1. Cu4InAu3Sn4 [I-42m]: SevenNet-0 (machine-learned potential) bulk modulus 78 GPa
2. SrIrAs [P63/mmc]: HSE bulk modulus 91 GPa
3. CrFe$_4$Pt [F$\bar{4}$3m, no. 216]: HSE bulk modulus 147 GPa
4. In2Al4AsP3Sb2 [C2]: GGA-PBEsol bulk modulus 66 GPa
5. TiCuAl2 [P4mm]: r²SCAN bulk modulus 121 GPa
6. rock-salt NaBr [Fm-3m]: PET-OMAD-S (machine-learned potential) bulk modulus 21 GPa [experiment: bulk modulus = 19.9 GPa (NaCl structure, 298 K, adiabatic)]
7. MoTi$_4$ [C2/m, no. 12]: GGA-PBEsol bulk modulus 132 GPa
8. GaGeNaO$_4$ [I$\bar{4}$, no. 82]: SevenNet-l3i5 (machine-learned potential) bulk modulus 50 GPa
9. GeO$_8$W$_3$ [Immm, no. 71]: PET-OMAD-S (machine-learned potential) bulk modulus 240 GPa
10. BaO$_8$Se$_2$Sr [R$\bar{3}$, no. 148]: GGA-PBEsol bulk modulus 44 GPa
11. Ge$_7$S$_5$Se$_2$ [R$\bar{3}$m, no. 166]: PET-OMAD-S (machine-learned potential) bulk modulus 69 GPa
12. Al$_7$N$_2$P$_5$ [R3m, no. 160]: GGA-PBEsol bulk modulus 100 GPa
13. KNaS [P6$_3$/mmc, no. 194]: MACE-MPA-0 (machine-learned potential) bulk modulus 23 GPa
14. Ga$_2$LaNi$_4$Y [P$\bar{6}$m2, no. 187]: GGA-PBEsol bulk modulus 95 GPa
15. Li$_2$NbO$_6$P [R$\bar{3}$, no. 148]: SevenNet-0 (machine-learned potential) bulk modulus 181 GPa
16. In$_2$S$_2$SeTeZn [P1, no. 1]: GGA-PBEsol bulk modulus 35 GPa